Computed values

hexagonal rhenium (space group P6_3/mmc), vacancy-assisted Fe migration, replacing rhenium, with a rhenium-site vacancy as its partner
functional: r2SCAN meta-GGA
Q_B(Fe, TS) from Bader charge analysis: 0.19 e
Fe magnetic moment at the saddle point: 2.21 μB
transition-state relaxation volume: -6.4 Å^3
minimum Fe-Re distance at the transition state: 2.51 angstrom

tetragonal ditungsten nitride (space group I4_1/amd), substitutional Fe on the N site (FeN)
functional: r2SCAN meta-GGA
QTAIM atomic charge q(Fe): -0.77 e
Fe site moment, m(Fe): 0 μB
relaxation volume: 11.1 Å^3
shortest Fe-W interatomic distance: 2.15 angstrom